First-principles data

reaction in water with HF and In(NH2)2(NH3)(NHIn(NH2)2(NH3)) as reactants and InF(NH2)2(NH3) and In(NH2)3(NH3) as products, un-ionized molecules at 1 M in pure water, without explicit solvation by PBE0-D3(BJ)/SMD//B3LYP-D4 (remark: checked against only a few measurements; the continuum hydrates HF too weakly) => Gibbs energy of reaction at 25 °C -68.1 kJ/mol
reaction HF + SiF3(SiH2F) → SiH3F + SiF4 in aqueous solution, un-ionized molecules at 1 M in pure water, without explicit solvation by ωB97M-V/C-PCM//B3LYP-D4 (remark: checked against only a few measurements) => Gibbs energy of reaction at 25 °C -150.5 kJ/mol
aqueous-phase reaction CH3C(O)OOH + SiF3(Si(GeH3)2(SiH3)) -> CH3COOH + SiF3(OSi(GeH3)2(SiH3)), un-ionized molecules at 1 M in pure water, without explicit solvation by LC-ωPBE-D3(BJ)/SMD//B3LYP-D4 (remark: checked against only a few measurements) => Gibbs energy of reaction at 25 °C -494.3 kJ/mol
the aqueous reaction H2O + SiH2(OH)(GeH3) → SiH(OH)2(GeH3) + H2, undissociated molecules at 1 mol/L in pure water, no explicit solvent by LC-ωPBE-D3(BJ)/SMD//B3LYP-D4 (remark: checked against only a few measurements) => Gibbs energy of reaction at 25 °C -76.0 kJ/mol
reaction HF + Si(OH)2(CF3)(OSiH3) → SiH3(OH) + SiF(OH)2(CF3) in aqueous solution, un-ionized molecules at 1 M in pure water, without explicit solvation by ωB97M-V/C-PCM//B3LYP-D4 (remark: checked against only a few measurements) => Gibbs energy of reaction at 25 °C -17.0 kJ/mol
reaction H2O2 + Si(OH)3(OGeF3) → GeF3(OOH) + Si(OH)4 in aqueous solution, un-ionized molecules at 1 M in pure water, without explicit solvation by ωB97M-V/C-PCM//B3LYP-D4 (remark: checked against only a few measurements) => Gibbs energy of reaction at 25 °C 29.0 kJ/mol
reaction HF + GeF2(OH)(SiH3) → GeF3(OH) + SiH4 in aqueous solution, un-ionized molecules at 1 M in pure water, without explicit solvation by PBE0-D3(BJ)/SMD//B3LYP-D4 (remark: checked against only a few measurements; the continuum hydrates HF too weakly) => Gibbs energy of reaction at 25 °C -1.9 kJ/mol
reaction in water with H2O2 and Mo(O)2(OH)(NHMo(O)2(OH)) as reactants and Mo(O)2(OH)(NH2) and Mo(O)2(OH)(OOH) as products, un-ionized molecules at 1 M in pure water, without explicit solvation by r2SCAN-D4/SMD//B3LYP-D4 (remark: checked against only a few measurements) => Gibbs energy of reaction at 25 °C -62.8 kJ/mol
reaction in water with HF and Si(OH)3(Ge(SiH3)3) as reactants and SiF(OH)3 and GeH(SiH3)3 as products, un-ionized molecules at 1 M in pure water, without explicit solvation by PBE0-D3(BJ)/SMD//B3LYP-D4 (remark: checked against only a few measurements; the continuum hydrates HF too weakly) => Gibbs energy of reaction at 25 °C -116.8 kJ/mol
reaction CH3C(O)OOH + Si(OH)3(SiH2PH2) → CH3COOH + Si(OH)3(OSiH2PH2) in aqueous solution, un-ionized molecules at 1 M in pure water, without explicit solvation by ωB97M-V/C-PCM//B3LYP-D4 (remark: checked against only a few measurements) => Gibbs energy of reaction at 25 °C -553.7 kJ/mol
reaction Si(NH2)2(OSiH3)(NHSiH3) + H2O2 → SiH3(NH2) + Si(NH2)2(OOH)(OSiH3) in aqueous solution, un-ionized molecules at 1 M in pure water, without explicit solvation by ωB97M-V/SMD//B3LYP-D4 (remark: checked against only a few measurements) => Gibbs energy of reaction at 25 °C -20.0 kJ/mol, electronic energy of reaction -17.6 kJ/mol
reaction NH2OH + Si(GeH3)4 → Si(GeH3)3(ONH2) + GeH4 in aqueous solution, un-ionized molecules at 1 M in pure water, without explicit solvation by DLPNO-CCSD(T)/CBS//B3LYP-D4 plus ωB97M-V/SMD solvation (remark: checked against only a few measurements) => Gibbs energy of reaction at 25 °C -28.7 kJ/mol
reaction HCl + Se(GeH3)(GeH2OH) → SeH(GeH3) + GeH2Cl(OH) in aqueous solution, un-ionized molecules at 1 M in pure water, without explicit solvation by ωB97M-V/SMD//B3LYP-D4 (remark: checked against only a few measurements) => Gibbs energy of reaction at 25 °C -24.9 kJ/mol, electronic energy of reaction -17.4 kJ/mol
reaction NH2OH + SiH3(GeH3) → SiH2(GeH3)(ONH2) + H2 in aqueous solution, un-ionized molecules at 1 M in pure water, without explicit solvation by r2SCAN-D4/SMD//B3LYP-D4 (remark: checked against only a few measurements) => Gibbs energy of reaction at 25 °C -44.9 kJ/mol
reaction Si(OH)2(CH3)2 + H2O → CH4 + Si(OH)3(CH3) in aqueous solution, un-ionized molecules at 1 M in pure water, without explicit solvation by PBE0-D3(BJ)/SMD//B3LYP-D4 (remark: checked against only a few measurements) => Gibbs energy of reaction at 25 °C -99.2 kJ/mol
aqueous reaction HF + H16GeOSi9 (SMILES O[Si]12[SiH2][SiH]3[SiH2][SiH]([SiH2][SiH]([SiH2]3)[GeH2]1)[SiH2]2) → H17FGeOSi9 (SMILES O[Si]1(F)[SiH2][SiH]2[SiH2][SiH]([GeH3])[SiH2][SiH]([SiH2]2)[SiH2]1), un-ionized molecules at 1 M in pure water, without explicit solvation by ωB97M-V/SMD//B3LYP-D4 (remark: checked against only a few measurements; the continuum hydrates HF too weakly) => Gibbs energy of reaction at 25 °C -75.9 kJ/mol, electronic energy of reaction -107.8 kJ/mol
reaction HBr + Al(OH)2(NH2)(H2O) → NH3 + AlBr(OH)2(H2O) in aqueous solution, un-ionized molecules at 1 M in pure water, without explicit solvation by DLPNO-CCSD(T)/CBS//B3LYP-D4 plus ωB97M-V/SMD solvation (remark: checked against only a few measurements) => Gibbs energy of reaction at 25 °C -11.2 kJ/mol
aqueous reaction between Si(NH2)3(NHSi(OH)3) and H2O yielding Si(NH2)4 plus Si(OH)4, un-ionized molecules at 1 M in pure water, without explicit solvation by ωB97M-V/C-PCM//B3LYP-D4 (remark: checked against only a few measurements) => Gibbs energy of reaction at 25 °C -38.9 kJ/mol
reaction S(O)2(OH)(OOH) + SiH(GeH3)3 → H2SO4 + SiH(GeH3)2(OGeH3) in aqueous solution, un-ionized molecules at 1 M in pure water, without explicit solvation by ωB97M-V/SMD//B3LYP-D4 (remark: checked against only a few measurements) => Gibbs energy of reaction at 25 °C -430.3 kJ/mol, electronic energy of reaction -433.3 kJ/mol
reaction HF + Cd(OH)(SH)(H2O)2 → H2S + CdF(OH)(H2O)2 in aqueous solution, un-ionized molecules at 1 M in pure water, without explicit solvation by r2SCAN-D4/SMD//B3LYP-D4 (remark: checked against only a few measurements; the continuum hydrates HF too weakly) => Gibbs energy of reaction at 25 °C 24.7 kJ/mol
reaction H2O2 + Si(OSiH3)3(NHSiH3) → SiH3(NH2) + Si(OOH)(OSiH3)3 in aqueous solution, un-ionized molecules at 1 M in pure water, without explicit solvation by r2SCAN-D4/SMD//B3LYP-D4 (remark: checked against only a few measurements) => Gibbs energy of reaction at 25 °C -13.9 kJ/mol
the aqueous reaction HF + GeF(OH)2(GeH3) → GeH4 + GeF2(OH)2, undissociated molecules at 1 mol/L in pure water, no explicit solvent by PBE0-D3(BJ)/SMD//B3LYP-D4 (remark: checked against only a few measurements; the continuum hydrates HF too weakly) => Gibbs energy of reaction at 25 °C -4.3 kJ/mol
the aqueous reaction CH3C(O)OOH + GeF2(OH)(GeH3) → CH3COOH + GeF2(OH)(OGeH3), undissociated molecules at 1 mol/L in pure water, no explicit solvent by LC-ωPBE-D3(BJ)/SMD//B3LYP-D4 (remark: checked against only a few measurements) => Gibbs energy of reaction at 25 °C -345.5 kJ/mol
reaction HCl + Ge(OH)2(GeH3)(OGeH3) → GeH3(OH) + GeCl(OH)2(GeH3) in aqueous solution, un-ionized molecules at 1 M in pure water, without explicit solvation by DLPNO-CCSD(T)/CBS//B3LYP-D4 plus ωB97M-V/SMD solvation (remark: checked against only a few measurements) => Gibbs energy of reaction at 25 °C -37.5 kJ/mol